Task: estimate the DFT-PBEsol result for selenium-site phosphorus (PSe) (3-fold site) in CdRbSe2Tl (C2/m, #12) (1 of 12 replaced).
Answer: total magnetization of the cell 1 μ_B and largest atomic spin magnetic moment 0.290 μ_B

Task: estimate the r²SCAN+SOC result for the (311) surface of Pd (Fm-3m) (10.5 Å film).
Answer: WF 4.87 eV
In experiments on Pd (Fm-3m), the work function is 5.1 eV (approximate value, as contact metal).